r2SCAN gives an O atom (bonded to 2 In and 2 Zn at 2.02 to 2.22 Å) in amorphous oxide with a metal composition of In:Ga:Zn = 2:1:3 (pristine structure from quench run 1) (remark: such values missed their lab check; a learned potential made the glass) a ¹⁷O quadrupolar coupling constant C_Q of 3.04 MHz and an EFG asymmetry parameter η of 0.65. r2SCAN+rVV10 gives a Hf atom (in Cl3HHfLaO2; bonded to O and 3 Cl, and to O of the surface) of the adsorbed product of the step La-O-H* + HfCl4 → La-O-HfCl3* + HCl (earlier: LaCp3 binds at O-H and loses Cp as CpH, then H2O replaces the grafted group's Cp with OH, releasing CpH (twice)) on α-cristobalite SiO2(101) with 4.9 single silanols per nm² (coverage 0.61 per nm²) (remark: the product may have lower forms) an interatomic distance between bonded Hf and O atoms of 1.83 Å, a Hf-Cl bond length (min) of 2.36 Å, a d_max(Hf–Cl) of 2.46 Å, a Hf–O bond length to the surface of 2.35 Å and a height z (z = 0 at the top heavy atom of the adsorbate-free surface) of 1.6 Å. RPBE//rev-vdW-DF2 gives loss of one I atom from adsorbed SiHI₂ to the surface, forming SiHI* and I*, on Si-terminated TaSi₂(101̄2) (remark: not checked against measurements; the surface itself rearranges) a ΔrE for separately adsorbed species of -0.58 eV. r2SCAN predicts that a free-standing 1.12 nm thick (111) film of RuAl (ruthenium aluminide) (space group Pm3̄m) (13-atomic-layer slab, Al termination on both surfaces, ordered H overlayer adsorbed on the upper one at a coverage of 6.5 atoms/nm², 300 K, current ∥ [101̄], atomic-sphere projection) has a layer-resolved ballistic conductance fraction (layer 6 from the top, Ru plane) of 15.5 %, a layer-resolved ballistic conductance fraction (layer 7 from the top, Al plane) of 0.4 %, a layer-resolved ballistic conductance fraction (layer 8 from the top, Ru plane) of 15.4 %, a layer-resolved ballistic conductance fraction (layer 9 from the top, Al plane) of 0.4 %, a layer-resolved ballistic conductance fraction (layer 10 from the top, Ru plane) of 14.8 % and a layer-resolved ballistic conductance fraction (layer 11 from the top, Al plane) of 0.5 %.